With hybrid DFT (HSE06), we obtain for an O vacancy in amorphous InGaZnO4 (mean over 5 sites with 1 Ga + 2 Zn around the O site) (remark: a learned potential made the glass; not checked against measurements) a lowest single-step vacancy migration energy, charge state +2 of 0.95 eV.